First-principles data

According to DFT (r2SCAN), lithium neptunium copper phosphide (LiNpCu$_{2}$P$_{2}$) (space group #164) has an average interband ε₂ between 800 and 2500 nm of 12.
At the DFT (r2SCAN) level, Pd$_{8}$TeSe$_{2}$ (space group #12) shows an average interband ε₂ between 800 and 2500 nm of 38.